DFT results

scalar-relativistic LDA gives an isolated pair of neutral Ca and Ag atoms (lowest electronic state found, relative to the separate atoms) (remark: not checked against measurements) an interaction energy (0.6 Å apart) of 948.6 eV, an interaction energy (0.7 Å apart) of 545.1 eV, an interaction energy (0.8 Å apart) of 319.1 eV, an interaction energy (0.9 Å apart) of 194.6 eV, an interaction energy (1 Å apart) of 122.9 eV and an interaction energy (1.1 Å apart) of 79.30 eV.